First-principles data

the reaction Ir(hfac)(CO)2* → Ir(hfac)(CO)* + CO* on Ir(211) precovered with 7.7 CO per nm² (1.82 nm² cell, hfac: hexafluoroacetylacetonate) was studied in rev-vdW-DF2, where its length of the breaking Ir-C bond in the transition state equals 2.40 Å, its ν‡ (magnitude of the imaginary frequency, fixed slab) equals 197 cm⁻¹, its Bader charge on the adsorbate in the transition state (net) equals -0.65 e and its ΔZPE‡ (forward) equals -0.02 eV.